Q: What does DFT-r2SCAN give for a free-standing 2D crystal of ordered Bi$_{3}$SbSe$_{3.5}$S$_{2.5}$ (remark: doubtful: it includes the strain energy of another functional's geometry)?
A: The mixing enthalpy ΔH$_{mix}$ with respect to Bi$_{3}$SbSe$_{6}$ and Bi$_{3}$SbS$_{6}$ in the same 2D structure is 5.130 meV per atom.

Task: estimate the DFT-r2SCAN result for a sheet of Bi6Sb2SeS11 (remark: doubtful: it includes the strain energy of another functional's geometry).
Answer: mixing enthalpy ΔH$_{mix}$ with respect to Bi$_{3}$SbSe$_{6}$ and Bi$_{3}$SbS$_{6}$ in the same 2D structure 6.339 meV per atom